{"formula": "cubic boron monoarsenide", "case": "+3.6% [110]/[001] shear strain", "xc": "HSE06", "computed direct band gap [eV]": 3.633, "measured": "unstrained BAs (F-43m): smallest direct gap = 4.12 eV (298 K, ellipsometry)"}
{"formula": "In₅Sb₃Te₃", "sg": "Pmm2, no. 25", "xc": "HSE06", "computed direct band gap [eV]": 0.416}
{"formula": "Zn₇CaO₈", "sg": "P3m1, no. 156", "case": "under biaxial strain of +2.25% in the (101̄0) plane, other dimensions fixed", "xc": "PBE0", "computed direct band gap [eV]": 3.357}
{"formula": "Tl₃SCl", "sg": "C2/m, no. 12", "xc": "HISS+SOC", "computed direct band gap [eV]": 1.420}